Simulation summary

r2SCAN predicts that the Rh3In5GaTe (100) surface (Fmm2) (remark: on (100), C next to Rh, O to Ga and In) has a barrier to splitting gaseous CO2 in r2SCAN of 0.43 eV, a barrier to splitting adsorbed CO2 in r2SCAN of 0.69 eV, a transition-state energy for splitting CO2 in r2SCAN of 0.43 eV and an energy of CO2's fragments side by side in r2SCAN of -0.65 eV. r2SCAN+rVV10 predicts that LiMg2InTe4 (Pmn2_1) has a calculated band gap of 2.2 eV. r2SCAN gives Mg2Hf5O12 (P-1) a density of 8.58 g/cm³, an energy above competing phases of 42 meV/atom and a cohesive energy of 7.23 eV/atom. r2SCAN+U gives SrLaMnTaO6 (P2_1) a volume of 13 Å³/atom. r2SCAN gives Ni17CuSn4TeSe3 (P4mm) a density of 8.81 g/cm³, an energy above competing phases of 33 meV/atom, a cohesive energy of 4.24 eV/atom and a states at Fermi level of 0.45 per eV per atom. r2SCAN gives Cr2VMo2O12 (Pbcn) a calculated band gap of 0.0 eV. BEEF-vdW predicts that GdCrO3 (Pnma) (remark: the magnetic order is undecided) has a net moment of 0.0 μB/atom. r2SCAN predicts that the InAl4 (001) surface (R-3m) has a surface energy of 0.4 J/m2. r2SCAN gives Lu2Mg5O8 (I4/mmm) a shear modulus of 113 GPa and a Young's modulus of 273 GPa. r2SCAN+rVV10 predicts that Li2Pt2In (R-3m) has a density of 11.24 g/cm³, an energy above competing phases of 73 meV/atom, a cohesive energy of 4.18 eV/atom and a states at Fermi level of 0.34 per eV per atom. HSE06 gives SnGeSe2 (Pmc2_1) a calculated least direct gap of 1.48 eV and a calculated band gap with spin-orbit coupling of 1.10 eV. r2SCAN+rVV10 predicts that Mg4Se3Cl2 (Fdd2) has an energy of formation of -1.7 eV/atom.